DFT results

GGA-PBEsol run on Sc3Cu3SeS5 (P31m) finished: volume = 18.0 Å³/atom